Q: What does RPBE on r²SCAN geometries give for the recoil ejection of Cl from the surface of Si(100)-(2×1), with one H on each dimer atom, then modified (H replaced by Cl: 6.8 per nm²) (kick along the outward normal to the Cl atom, which has 1 Cl-Si bond to the surface and is outermost, 1.18 nm² cell at 0 K) (remark: the same calculation in r2SCAN missed its lab check on differences between elements' cohesive energies)?
A: The neutral Cl removal energy at frozen geometry is 3.78 eV.